Calculations on Ni3Pd (I4/mmm, No. 139) with PBEsol yield an elastic constant C13 of 176.6 GPa, an elastic constant C33 of 301.1 GPa, an elastic constant C44 of 127.3 GPa, a largest spin moment on one atom of 0.745 μB, a Poisson's ratio (Hill average) of 0.311 and a longitudinal speed of sound in a polycrystal of 5.823 km/s.